Computed values

[LDA (VWN)] Ru-Co-Ag compound Ru6CoAg (space group P4/mmm): electronic density of states near the Fermi level (within about 0.4 eV) = 1.317 states/eV per atom
[r2SCAN meta-GGA] hafnium gold silicide (Hf2AuSi2) (space group P4/mbm): optical reflectance for 589 nm light = 50.30 %, refractive index at a wavelength of 589 nm = 3.791, absorption index k at 589 nm = 2.749, refractive index at a wavelength of 193 nm = 1.935, absorption index k at 193 nm = 2.428
[HSE06 hybrid DFT] Sr-Hf-Pt compound SrHfPt (space group P4/nmm), substitutional Zr impurity at the Hf site, sublattice concentration 1/8: electronic density of states near the Fermi level (within about 0.4 eV) = 0.724 states/eV per atom
[DFT (PBEsol)] Sr-La-Rh compound Sr2LaRh (space group R3m): V/N = 38 A^3/atom
[r2SCAN meta-GGA] GaAl4P4As (space group Cm), (010) surface, 5.8 Å film: theoretical band-gap energy = 0.7 eV
[DFT (PBEsol)] BaSrCaRuO6 (space group F-43m) (remark: not the ground state): electronic density of states near the Fermi level (within about 0.4 eV) = 0.402 states/eV per atom, spin polarization around the Fermi energy = 54.71 %, ω_max(Γ) of the simulation cell = 779.0 cm^-1, maximum spin magnetic moment on a single atom = 0.994 Bohr magnetons
[MS1] CdHgSe2 (space group P3m1), neutral Cd-on-Hg antisite (site 2 of 3), 36-atom cell, from the pure elements (remark: doubtful: it includes the strain energy of another functional's geometry): ΔE_f = -0.8 eV
[r2SCAN meta-GGA] Pd2Au2Al (space group I4/mmm), Sn substituting for Al, 1 in 5: unit-cell edge length a = 3.006 Å, c = 17.62 Å, ⟨d⟩ from the doped site to its 8 NNs = 2.664 Å, change in average atomic volume = 2.049 %
[mTASK] copper tin arsenide (Cu5SnAs) (space group P4/mmm): electronic density of states near the Fermi level (within about 0.4 eV) = 0.242 states/eV per atom
[DFT (PBEsol)] Pd3Tl2SeS (space group R3m): isotropic aggregate V_P = 3.061 km s⁻¹, S-wave velocity of the polycrystalline material = 1.378 km s⁻¹, Debye temperature Θ_D from the average sound velocity = 171.1 K
[r2SCAN meta-GGA] HfZrCN(100) (space group I-4m2), film thickness 9.2 Å: average nearest-neighbor distance ⟨d_NN⟩ = 2.213 Å, slab thickness between the outermost nuclei = 7.053 Å, minimum nearest-neighbour distance = 2.114 Å
[SOGGA] Mg3Cd3S2Te4 (space group P1), substitutional Bi impurity at the Te site (site 3 of 4), sublattice concentration 1/12 (remark: doubtful: it includes the strain energy of another functional's geometry): energy of substitution = 2.1 eV
[DFT-LDA] Ba2Bi2O2Te3 (space group C2/m), (010) surface, 4.3 Å film (remark: doubtful: it includes the strain energy of another functional's geometry): surface energy = 0.5 J/m^2
[r2SCAN meta-GGA] palladium silicide (Pd2Si) (space group P4/nmm): electronic density of states near the Fermi level (within about 0.4 eV) = 0.165 states/eV per atom
[rVV10] cadmium bromide (CdBr2) (space group R-3m), sheet, thickness 1 layer: VBM depth below vacuum = 7.3 eV
[DFT-LDA] SnGeSi6 (space group Amm2), substitutional C impurity at the Ge site, sublattice concentration 1/4: theoretical HOMO-LUMO gap = 0.000 eV
[WC] Ti4CO3 (space group Pm-3m): electronic density of states near the Fermi level (within about 0.4 eV) = 0.579 states/eV per atom, ω_max(Γ) of the simulation cell = 612.7 cm^-1
[r2SCAN meta-GGA] potassium iron silver fluoride (KFeAgF6) (space group C2): magnetic moment per atom = 0.4 μB/atom
[SevenNet-l3i5 (machine-learned potential)] cesium potassium sodium telluride (CsKNa2Te2) (space group C2/m), substitutional Hg impurity at the Na site, sublattice concentration 1/8: energy of substitution = 1.3 eV
[PBEsol+DMFT] calcium copper oxide (Ca2CuO3) (space group Immm): largest lasting magnetic moment of any d shell in the paramagnetic regime = 0.750 Bohr magnetons, max. d-shell μ_inst = 0.906 Bohr magnetons
[DFT (PBEsol)] strontium uranium copper sulfide (Sr2UCu2S5) (space group C2/m): V/N = 21 A^3/atom
[PET-MAD-S 1.6 (machine-learned potential)] Ba-Ca-Au compound BaCa2Au2 (space group Cmc2_1): lowest optical phonon frequency at Γ (imaginary shown as negative) = 34.74 cm^-1
[PET-OMAD-S (machine-learned potential)] rubidium palladium hydride (Rb2PdH4) (space group I4/mmm) (remark: without LO-TO splitting): maximum zone-center phonon frequency (no LO-TO splitting) = 1877 cm^-1
[DFT (PBEsol)] niobium silicide (Nb5Si3) (space group Fmmm), substitutional Pb impurity at the Nb site (4-fold site), sublattice concentration 1/20: energy of substitution = 4.8 eV
[HSE12s] Mg3Cd3Se4Te2 (space group P1): theoretical widest band gap in the vicinity of the Fermi level = 1.822 eV, theoretical HOMO-LUMO gap = 1.822 eV
[HISS] gold indium antimonide (Au5In2Sb2) (space group P-3m1), (11-20) surface plane, film thickness 4.1 Å: electronic density of states near the Fermi level (within about 0.2 eV) = 0.268 states/eV per atom
[MACE-MPA-0 (machine-learned potential)] Y-Mn-Co compound YMnCo4 (space group F-43m), substitutional Cd impurity at the Mn site, sublattice concentration 1/4: energy of substitution = 0.0 eV
[r²SCAN+D3(BJ)+SOC] Pt8Sn (space group I4/mmm), (110) surface, 11.8 Å film: electronic density of states near the Fermi level (within about 0.2 eV) = 1.027 states/eV per atom
[MGGAC] CsRbTe3 (space group Cmc21): m_e* = 0.44 m_0
[DFT (PBEsol)] Ru-Al compound RuAl2 (space group Fddd), substitutional Zn impurity at the Ru site, sublattice concentration 1/8: theoretical HOMO-LUMO gap = 0.000 eV
[r²SCAN+rVV10] Ca2Mn2O2SSe (space group P1): maximum spin magnetic moment on a single atom = 3.995 Bohr magnetons
[BEEF-vdW] barium strontium palladium phosphide (BaSrPd2P2) (space group P-3m1): electronic density of states near the Fermi level (within about 0.4 eV) = 0.558 states/eV per atom